{"formula": "RuIr₂Co", "sg": "I4̄m2", "case": "Pt(Ru), 20% Pt", "xc": "DFT-r2SCAN", "electronic DOS in a window of about ±0.4 eV centered on the Fermi energy [states/eV per atom]": 1.185}
{"formula": "BiInO₃", "sg": "Pna2₁", "case": "(100) face, 8.9 Å film", "xc": "HSEsol", "electron affinity χ [eV]": 3.3}
{"formula": "Sc6Ag5Sn", "case": "(001) film, about 7 Å thick ({110} on the underlying cubic axes), with Cu for the outermost Ag", "xc": "HSEsol", "theoretical bandgap energy [eV]": 0.0}
{"formula": "tetragonal rutile VO₂", "xc": "mBEEF", "electronic DOS in a window of about ±0.4 eV centered on the Fermi energy [states/eV per atom]": 0.436, "spin polarization around the Fermi energy [%]": 99.86, "largest on-site spin moment [Bohr magnetons]": 1.183}
{"formula": "Nb₇Ru", "sg": "I4/mmm", "xc": "PET-OMat-S (machine-learned potential)", "V/N [A^3/atom]": 18}
{"formula": "RbZnP", "sg": "P6₃/mmc", "case": "(112̄0) face, 4.1 Å film", "xc": "r2SCAN+D4", "E_surf [J m-2]": 0.5}
{"formula": "Rh₃NiGa₂", "sg": "P4/mmm", "xc": "DFT-HSE06", "electronic DOS in a window of about ±0.4 eV centered on the Fermi energy [states/eV per atom]": 0.299, "spin polarization around the Fermi energy [%]": -49.97, "largest on-site spin moment [Bohr magnetons]": 1.265}
{"formula": "Cu₂GaBSe₂S₂", "sg": "Ama2", "xc": "DFT-HSE06", "theoretical bandgap energy [eV]": 0.6}
{"formula": "MgY2Au", "sg": "P4/mmm", "case": "(110) surface, 12.9 Å film", "xc": "AM05", "remark": "doubtful: it includes the strain energy of another functional's geometry", "E_surf [J m-2]": 1.2}
{"formula": "Sc₃MnS₆", "sg": "R3", "case": "Pb(Sc) (site 1 of 3), 1 in 9", "xc": "DFT-PBEsol", "substitution energy E_sub [eV]": 4.0}
{"formula": "Sr₂AgAl", "sg": "P2₁/m", "xc": "DFT-HSE06", "remark": "doubtful: it includes the strain energy of another functional's geometry", "formation energy per atom [eV atom⁻¹]": -0.2}
{"formula": "CoPSe", "sg": "Pca21", "case": "S substituting for P, 1 in 8", "xc": "MS0", "remark": "doubtful: it includes the strain energy of another functional's geometry", "substitution energy E_sub [eV]": 0.8}